MgPt4PdSb (space group No. 123) (ε_biax = -0.75% in the (001) plane) was studied in HSE06, where its calculated band gap equals 0.00 eV.